Computed values

| Crystal | Symmetry | Functional | Result |
|---|---|---|---|
| Bi$_4$ZrScY$_2$ | P2/m | r²SCAN+rVV10 | EFG tensor eigenvalue V$_{zz}$ for Sc 0.47 ×10²¹ V/m²; EFG asymmetry parameter η at the Sc site 0.70; modulus of the scandium nuclear quadrupole coupling e²Qq/h 2.50 MHz; highest Sc NQR frequency 0.508 MHz; EFG tensor eigenvalue V$_{zz}$ for Zr 1.04 ×10²¹ V/m²; EFG asymmetry parameter η at the Zr site 0.46 |
| LaBa$_2$SbO$_6$ | R-3 | r2SCAN | EFG tensor eigenvalue V$_{zz}$ for O 6.15 ×10²¹ V/m²; EFG asymmetry parameter η at the O site 0.16; modulus of the oxygen nuclear quadrupole coupling e²Qq/h 3.81 MHz; highest O NQR frequency 1.14 MHz |
| C$_{10}$H$_{14}$Cl$_2$N$_4$O$_7$P$_2$ | C2/c | r²SCAN+rVV10 | EFG tensor eigenvalue V$_{zz}$ for P -4.69 ×10²¹ V/m²; EFG asymmetry parameter η at the P site 0.98; EFG tensor eigenvalue V$_{zz}$ for Cl 37.2 ×10²¹ V/m²; EFG asymmetry parameter η at the Cl site 0.10; modulus of the chlorine nuclear quadrupole coupling e²Qq/h 73.5 MHz; highest Cl NQR frequency 36.8 MHz |
| RbTlCeF6 | P42nm | r2SCAN | EFG tensor eigenvalue V$_{zz}$ for Ce -9.85 ×10²¹ V/m²; EFG asymmetry parameter η at the Ce site 0.89 |
| Th3BSe2 | C2/m | r²SCAN+rVV10 | EFG tensor eigenvalue V$_{zz}$ for B 0.15 ×10²¹ V/m²; EFG asymmetry parameter η at the B site 0.05; modulus of the boron nuclear quadrupole coupling e²Qq/h 0.148 MHz; highest B NQR frequency 0.074 MHz |
| Pd5InP | P4/mmm | r2SCAN | EFG tensor eigenvalue V$_{zz}$ for In 0.38 ×10²¹ V/m²; EFG asymmetry parameter η at the In site 0.00; modulus of the indium nuclear quadrupole coupling e²Qq/h 7.13 MHz; highest In NQR frequency 1.19 MHz |
| RbTiVBr6 | C2/c | r²SCAN+U+rVV10 | EFG tensor eigenvalue V$_{zz}$ for Rb -2.93 ×10²¹ V/m²; EFG asymmetry parameter η at the Rb site 0.15; modulus of the rubidium nuclear quadrupole coupling e²Qq/h 9.46 MHz; highest Rb NQR frequency 4.75 MHz; EFG tensor eigenvalue V$_{zz}$ for Ti 8.70 ×10²¹ V/m²; EFG asymmetry parameter η at the Ti site 0.23 |
| CuCo$_2$Hf$_2$ | Immm | r2SCAN | EFG tensor eigenvalue V$_{zz}$ for Hf -7.69 ×10²¹ V/m²; EFG asymmetry parameter η at the Hf site 0.58; modulus of the hafnium nuclear quadrupole coupling e²Qq/h 627 MHz; highest Hf NQR frequency 130 MHz; EFG tensor eigenvalue V$_{zz}$ for Co -0.21 ×10²¹ V/m²; EFG asymmetry parameter η at the Co site 0.78 |